Simulation summary

Within transition-state theory on optB88-vdW//r²SCAN+rVV10, bis(cyclopentadienyl)cobalt adsorbed on a full inhibitor layer of bis(dimethylamino)dimethylsilane (bound by SiMe2(NMe2)2 → SiC6H17N2* + ½ H2; 1.9 per nm²) on pristine Ru(0001) (1.57 nm² surface unit cell, gas-phase pressure of 10 Pa) (remark: not checked against measurements; with estimated vibrations) is found to have a log10 of the equilibrium fractional coverage by the intact molecule, ignoring reactions (250 °C) of -5.1.

Within transition-state theory on rev-vdW-DF2//r²SCAN+rVV10, MoCl5 adsorbed on a full inhibitor layer of (dimethylamino)dimethyl(octyl)silane (bound by SiMe2(nOct)(NMe2) → SiC12H28N* + ½ H2; 2.6 per nm²), less one molecule per cell, on pristine Mo(110) (1.54 nm² surface unit cell, gas-phase pressure of 10 Pa) (remark: not checked against measurements; the inhibitors move aside, over an unknown barrier; with estimated vibrations) is found to have a log10 of the equilibrium fractional coverage by the intact molecule, ignoring reactions (400 °C) of 0.0.

Within transition-state theory on optB88-vdW//r²SCAN+rVV10, trihydrido(trimethylamine)aluminium adsorbed on a full inhibitor layer of (dimethylamino)trimethylsilane (bound by SiMe3(NMe2) + H* → SiC3H9* + C2H7N; 0.7 per nm²) on methylated a-SiO2 (SiOCH model) with 2.8 Si-CH3 and 1.4 OH per nm² (1.45 nm² surface unit cell, gas-phase pressure of 10 Pa) (remark: not checked against measurements; one patch of a glass that a learned potential made; the slab may have a lower form; with estimated vibrations) is found to have a log10 of the equilibrium fractional coverage by the intact molecule, ignoring reactions (250 °C) of -6.3.

(tert-butylimido)tris(dimethylamido)tantalum adsorbed on a full inhibitor layer of aniline (bound by aniline → C6H6N* + ½ H2; 2.7 per nm²) on pristine W(110) (1.48 nm² surface unit cell, gas-phase pressure of 10 Pa) was studied in transition-state theory on optB88-vdW//r²SCAN+rVV10 (remark: not checked against measurements; with estimated vibrations), where its log10 of the equilibrium fractional coverage by the intact molecule, ignoring reactions (250 °C) equals -5.4.

(cyclopentadienyl)trimethoxohafnium adsorbed on a full inhibitor layer of butanethiol (bound by BuSH + OH* → C4H9S* + H2O; 3.3 per nm²) on amorphous HfO2 with 6.7 OH per nm² (1.19 nm² cell, gas at 10 Pa) was studied in transition-state theory on rev-vdW-DF2//r²SCAN+rVV10 (remark: not checked against measurements; one patch of a glass that a learned potential made; with estimated vibrations), where its log10 of the equilibrium fractional coverage by the intact molecule, ignoring reactions (250 °C) equals -9.1.

Within transition-state theory on HSE06-D3(BJ)//r²SCAN+rVV10, tetrakis(ethylmethylamido)hafnium adsorbed on β-Si3N4(0001) with 6.0 Cl and 6.0 NH per nm² (1.50 nm² cell, gas at 10 Pa) (remark: not checked against measurements) is found to have a log10 of the equilibrium fractional coverage by the intact molecule, ignoring reactions (250 °C) of -8.1.

Within transition-state theory on optB88-vdW//r²SCAN+rVV10, triisobutylaluminium adsorbed on a full inhibitor layer of aniline (bound by aniline → C6H6N* + ½ H2; 5.4 per nm²), less one molecule per cell, on bare Cu(111) (1.48 nm² cell, gas at 10 Pa) (remark: not checked against measurements; with estimated vibrations) is found to have a log10 of the equilibrium fractional coverage by the intact molecule, ignoring reactions (250 °C) of -7.1.

(ethylcyclopentadienyl)(pyrrolyl)ruthenium adsorbed on a full inhibitor layer of acetylacetone (enol) (bound by Hacac → C5H7O2* + ½ H2; 3.4 per nm²), less one molecule per cell, on bare TiN(100) (1.78 nm² cell, gas at 10 Pa) was studied in transition-state theory on optB88-vdW//r²SCAN+rVV10 (remark: not checked against measurements; with estimated vibrations), where its log10 of the equilibrium fractional coverage by the intact molecule, ignoring reactions (250 °C) equals -6.8.

Within transition-state theory on optB88-vdW//r²SCAN+rVV10, tetrakis(dimethylamido)hafnium adsorbed on a full inhibitor layer of (dimethylamino)trimethylsilane (bound by SiMe3(NMe2) + H* → SiC3H9* + C2H7N; 3.4 per nm²) on Si(100)(2×1) saturated with one OH/H pair per dimer (all OH on one side of the row) (1.18 nm² surface unit cell, gas-phase pressure of 10 Pa) (remark: not checked against measurements; with estimated vibrations) is found to have a log10 of the equilibrium fractional coverage by the intact molecule, ignoring reactions (250 °C) of -8.4.